| crystal | system | theory | remark | total-energy difference E_surface layer − E_6th layer [eV] | total-energy difference E_2nd layer − E_6th layer [eV] | energy change on moving the atom from the sixth layer to the third layer [eV] | ΔE_seg (L6 → L4), <0 favourable [eV] |
|---|---|---|---|---|---|---|---|
| clean (10-10) surface of GaN strained in-plane by −3.0% | neutral Al atom on Ga's site, surface cell area 1.24 nm² | ωB97M-V//r²SCAN+rVV10 | r2SCAN+rVV10 missed its lab check | 0.33 | -0.09 | 0.02 | 0.00 |